DFT results

## BiSb5Te9 (P3m1), Cd substituting for Bi, 1 in 4
rVV10 results
remark: doubtful
substitutional energy: 0.26 eV